a Si dangling bond (backed by three C) with the Si replaced by N, near the interface of Al₂O₃ on 4H-SiC(0001) (0.9 Å from the Al₂O₃/4H-SiC(0001) Si-face interface (interface 1), on the 4H-SiC side) was studied in HISS (remark: one site in one model; shallow levels aren't counted), where its q(EF = EC), 4H-SiC equals -1 e.